According to hybrid DFT (HSE06), Fe2GeP (space group P21/c) has a calculated band gap of 0.00 eV.
At the hybrid DFT (HSE06) level, the cesium iron selenide Cs₃FeSe₃ (space group Cmce, no. 64) shows a calculated band gap of 2.41 eV.
According to hybrid DFT (HSE06), the sodium thallium mercury chloride Na₂TlHgCl₆ (space group R3, no. 146) has a calculated band gap of 0.27 eV.
At the hybrid DFT (HSE06) level, the zinc indium tin chloride ZnInSnCl₅ (space group C2/c, no. 15) shows a calculated band gap of 3.77 eV.
According to hybrid DFT (HSE06), the potassium lithium cobalt chloride K₂LiCoCl₆ (space group P-3m1, no. 164) has a calculated band gap of 3.27 eV.
At the hybrid DFT (HSE06) level, KTcBr6Cl (space group P1) shows a calculated band gap of 2.30 eV.
According to hybrid DFT (HSE06), TlBiPo2 (space group R-3m) has a calculated band gap of 0.11 eV.
At the hybrid DFT (HSE06) level, C₈H₅ClN₂O₂ (space group P2₁/c, no. 14) shows a calculated band gap of 3.00 eV.
According to hybrid DFT (HSE06), Ba₂O₂F₂ (space group P2₁/c, no. 14) has a calculated band gap of 5.06 eV.
At the hybrid DFT (HSE06) level, C₂₅H₂₇N₃O₄ (space group P1, no. 1) shows a calculated band gap of 3.14 eV.
At the hybrid DFT (HSE06) level, C₆H₁₆N₂O₇P₂Zn (space group P-1, no. 2) shows a calculated band gap of 6.84 eV.
At the DFT (r2SCAN) level, Ca₂Ge(PO₄)₂·2H₂O (space group P-1, no. 2) shows a calculated band gap of 4.28 eV.
At the hybrid DFT (HSE06) level, BaCmSi₄N₇ (space group P6₃mc, no. 186) shows a calculated band gap of 3.81 eV.
According to DFT (r2SCAN), TaNiRh2 (space group P4/mmm) has a calculated band gap of 0.00 eV.
At the hybrid DFT (HSE06) level, the potassium lanthanum yttrium telluride K₃LaY₂Te₆ (space group C2/m, no. 12) shows a calculated band gap of 2.06 eV.
At the hybrid DFT (HSE06) level, GeSi2As4 (space group I-42m) shows a calculated band gap of 0.56 eV.